Crystal; Case; Theory; Result
product complex of the gas-phase protolysis Ni(EtCp)2 + CH3OH → Ni(CH3O)(EtCp) + EtCpH; "triplet; EtCpH: 1-ethylcyclopentadiene"; ωB97X-D3(BJ); "separation of the hydrogen and carbon atoms between which the reaction forms a bond 1.10 Å; H-C MBO (bond formed on reaction) 0.91"
the product complex of the gas-phase protolysis Rh(MeCp)(chd) + HBr → Rh(chd)Br + MeCpH; "singlet; MeCpH: 1-methylcyclopentadiene, chd: 1,3-cyclohexadiene"; ωB97X-D3(BJ); "separation of the hydrogen and carbon atoms between which the reaction forms a bond 1.10 Å; H-C MBO (bond formed on reaction) 0.94"
transition state of the gas-phase protolysis Rh(CH2CHCH2)3 + CH3C(O)OH → Rh(CH2CHCH2)2(CH3C(O)O) + CH3CHCH2; on the singlet potential energy surface; ωB97X-D3(BJ); "H···C separation in the nascent bond 1.45 Å; Mayer bond order of the incipient H···C bond 0.39"
the transition state of the gas-phase reaction Hf(MeCp)2(CH3)2 + Si(OH)(CH3)(OSiH3)2 → Hf(OSi(CH3)(OSiH3)2)(MeCp)(CH3)2 + MeCpH; "singlet path; second reactant: a molecular model of a silanol beside a methyl; surface modeled: a low-k organosilicate; MeCpH: 1-methylcyclopentadiene"; ωB97X-D3(BJ); "H···C separation in the nascent bond 1.40 Å; Mayer bond order of the incipient H···C bond 0.50"
reactant complex of the gas-phase reaction Ru(C2H5)Cp(CO)2 + C6H5OH → Ru(OC6H5)Cp(CO)2 + C2H6; "singlet; second reactant: a molecular model of a phenolic hydroxyl; surface modeled: an oxidised carbon mask, or a resist"; ωB97X-D3(BJ); "separation of the hydrogen and carbon atoms between which the reaction forms a bond 3.14 Å; H-C MBO (bond formed on reaction) 0.00"